Simulation summary

interstitial H in amorphous InGaZnO4 (cooled at 270 K/ps) (168-atom sample no. 8) was studied in HSE06 (relaxed in HSE06) + transition-state theory with r2SCAN prefactors (remark: a learned potential made the glass; the activation energy is too high, to judge by measurements), where its trap-limited defect diffusivity at 100 °C as log10(D in cm²/s), EF at the CBM, trapping in charge state -1 equals -16.3, its trap-limited defect diffusivity at 200 °C as log10(D in cm²/s), EF at the CBM, trapping in charge state -1 equals -13.2, its trap-limited defect diffusivity at 300 °C as log10(D in cm²/s), EF at the CBM, trapping in charge state -1 equals -11.2 and its trap-limited defect diffusivity at 400 °C as log10(D in cm²/s), EF at the CBM, trapping in charge state -1 equals -9.8.

Within r2SCAN+rVV10, monolayer WSe₂ with an adsorbed Mn_5 cluster (no chemical reaction with the support) (remark: this method missed its lab check; the program warned about an electronic state; its magnetic state differs between methods) is found to have an energy of the heaped or upright form less the flat-lying form of -0.51 eV.

Within one-shot HSE06 on r2SCAN+rVV10 orbitals and geometries, a slab model of the orthorhombic Pca21 Hf₀.₅Zr₀.₅O₂ (100) surface (free-standing, 6 cation layers) (polar axis c, Hf and Zr in alternate planes, 1×2 cell, bare, doped with 1 Ti for Hf per 51 Å² cell, dopants in the second cation layer at the face with the lower vacuum level before doping) (remark: not checked against measurements) is found to have a solution energy relative to rutile TiO₂ and monoclinic HfO₂ of -0.009 eV per Ti.

Within RPBE//rev-vdW-DF2, the reaction MoBr* → Mo* + Br* on Si-terminated tetragonal MoSi2(112) precovered with 7.3 Si per nm² (slab area 1.24 × 10⁻¹⁴ cm² per cell) (remark: the search may have missed a lower arrangement of the layer; only an estimate, as no saddle converged) is found to have a reaction barrier measured from the adsorbed reactant of 0.43 eV and a transition-state destabilisation relative to the clean surface, both energies referenced to the gas (positive = less stable) of -0.24 eV.

Within HSE06 ΔSCF on r2SCAN+rVV10 geometries, a C atom (in C4H10OSi; bonded to 2 H, C and Si) of the adsorbed product of the step O-H* + O-Si(nPr)(OMe)2* → (O)2Si(nPr)(OMe)* + MeOH (earlier: Si(nPr)(OMe)3 binds at O-H and loses OMe as MeOH) on OH-terminated amorphous SiO₂ (4.1 OH nm⁻²) (adsorbed at an areal density of 0.69/nm²) (remark: not checked against measurements; one small patch, and a learned potential made the glass; the surface is metastable, as it has a lower form; the product may have lower forms) is found to have a core-level C 1s binding-energy shift (relative to C bonded to 2 H, C and Si in gaseous Si(nPr)(OMe)3) of 0.45 eV.

the dissociation of adsorbed WHCl₄ into adsorbed WCl₄ and H on W(110) was studied in harmonic transition-state theory on optB88-vdW//rev-vdW-DF2 (remark: the same calculation in rev-vdW-DF2 missed its lab check on barriers), where its log₁₀ of the forward rate constant kf (s⁻¹) at 200 °C equals 8.9, its log₁₀ of the forward rate constant kf (s⁻¹) at 300 °C equals 9.7, its log₁₀ of the forward rate constant kf (s⁻¹) at 400 °C equals 10.3 and its log10 of the backward rate constant in site⁻¹ s⁻¹ at 300 °C and unit coverages equals 7.4.

Within r2SCAN+rVV10, polar orthorhombic (Pca21) Hf₀.₅Zr₀.₅O₂ with Ca on 3.12% of the cation sites and compensating vacancies on 1.56% of the O sites ((001) film, +2% epitaxial strain, one Zr₁₆Hf₁₅CaO₆₃ SQS supercell) (remark: not checked against measurements) is found to have a lattice parameter a of 5.358 Å, a b-axis lattice constant of 5.146 Å and a unit-cell parameter c of 5.025 Å.

a slab model of the orthorhombic Pca21 HfO₂ (011) surface (free-standing, 8 cation layers) (polarized along c, with F⁻ adsorbates on the positive surface and fluorine substituted for oxygen on the negative, each at a coverage of 1 per 37 Å²) was studied in r2SCAN+rVV10 (remark: not checked against measurements), where its bulk-referenced out-of-plane strain between cation planes 1 and 2 (labeled from the face with positive bound polarization charge) equals -21.8 %, its bulk-referenced out-of-plane strain between cation planes 2 and 3 (labeled from the face with positive bound polarization charge) equals 10.6 %, its bulk-referenced out-of-plane strain between cation planes 3 and 4 (labeled from the face with positive bound polarization charge) equals -3.1 %, its bulk-referenced out-of-plane strain between cation planes 4 and 5 (labeled from the face with positive bound polarization charge) equals 2.5 %, its bulk-referenced out-of-plane strain between cation planes 5 and 6 (labeled from the face with positive bound polarization charge) equals -2.0 % and its bulk-referenced out-of-plane strain between cation planes 6 and 7 (labeled from the face with positive bound polarization charge) equals 4.7 %.

wurtzite AlN with 8.33% Zn and 8.33% Hf on the cation sublattice (stress-free, Al₄₀Zn₄Hf₄N₄₈ SQS supercell, one configuration, monodomain) was studied in DFT-LDA (remark: not checked against measurements), where its C11 equals 355 GPa, its C12 equals 148 GPa, its C13 equals 123 GPa, its C33 equals 311 GPa and its C44 equals 101 GPa.

Within r2SCAN-D4//ωB97X-D3(BJ), the gas-phase ion-pair formation e⁻ + MoO2Me → MoO2⁻ + CH3⁺ + e⁻ (remark: not checked against measurements) is found to have a thermochemical threshold at 0 K of 11.09 eV.

gaseous MoF3 (name: molybdenum trifluoride) was studied in PBE0-D3(BJ)//ωB97X-D3(BJ) (remark: not checked against measurements; a ground state's spin is unsure), where its EA_ad equals 1.20 eV and its VDE (anion) equals 2.31 eV.

the gas-phase reaction SnH3(nPr) → SnH4 + propene was studied in r2SCAN-D4//PBE0-D3(BJ) (remark: not checked against measurements), where its one-step activation enthalpy at 298 K equals 307.7 kJ mol⁻¹.